[Boltzmann equation in r2SCAN+rVV10, with Se's mass set to 197] β-AuSe [C2/m, no. 12], temperature: 300, mass of: Se, mass: 197.0 (remark: without scattering by electrons): b-axis lattice thermal conductivity at 300 K (BTE, r2SCAN) with the atomic mass of one element changed = 9.93 W/(m K), κ_ph ∥ c (300 K, phonon BTE, DFT-r2SCAN, modified mass for one element) = 4.44 W/(m K)